DFT results

Task: estimate the r²SCAN result for Ti4SnC2As [P-6m2].
Answer: E_form -0.91 eV per atom

Q: What does r2SCAN+U give for Cs3Y3PuO8 [R-3m, No. 166]?
A: The volume per atom is 19.8 Å3/atom.

Task: estimate the r²SCAN result for Mg2NbPt9 [P4/mmm].
Answer: calculated energy gap including spin-orbit interaction 0.00 eV

Q: What does r²SCAN give for Sr3Zn4Ga4 [Immm]?
A: The shear modulus of elasticity is 30.7 GPa, the Young's modulus (Y) is 76.4 GPa, the Poisson ratio is 0.25, the crystallographic density Dx is 5.31 g/cm^3, the hydrostatic bulk modulus is 49.4 GPa and the universal elastic anisotropy index is 0.35.